DFT results

| formula | symmetry | case | method | remark | result |
|---|---|---|---|---|---|
| B-precovered Ir(111) (23.3 B per nm²) with adsorbed C2H2 | - | supercell area of 1.03 nm² | rev-vdW-DF2 | the surface itself rearranges; the layer rearranges into a higher form than its reference, and a lower one may exist; the search may have missed a lower arrangement of the layer | shortest bond from adsorbate C to surface B 1.52 Å; C-H bond length within the adsorbate 1.09 Å; C-C bond length within the adsorbate 1.55 Å |
| NbNiB | Cmcm | r2SCAN structure, axes c < a < b | LAK + Boltzmann transport with a constant relaxation time | the same calculation in r2SCAN missed its lab check on Hall coefficients for a constant mean free path; the mean Hall coefficient's sign depends on the scattering that is assumed; so anisotropic that a polycrystal's value can lie far from the mean | ordinary weak-field Hall coefficient at 295 K (negative if electron-like) (field along a) 0.429 ×10⁻¹⁰ m³/C; ordinary weak-field Hall coefficient at 295 K (negative if electron-like) (field along b) -1.25 ×10⁻¹⁰ m³/C; ordinary weak-field Hall coefficient at 295 K (negative if electron-like) (field along c) -0.986 ×10⁻¹⁰ m³/C; ordinary weak-field Hall coefficient at 295 K (negative if electron-like) (averaged over directions) -0.601 ×10⁻¹⁰ m³/C |